{"formula": "MAX-phase Ti2GaC", "case": "uniaxial strain ∥ [0001]: +1.2%", "xc": "MS2", "near-Fermi-level density of states (DOS, window half-width ≈ 0.2 eV) [states/eV per atom]": 0.328}
{"formula": "NaAlSi", "sg": "#129", "xc": "vdW-DF-cx", "near-Fermi-level density of states (DOS, window half-width ≈ 0.2 eV) [states/eV per atom]": 0.140}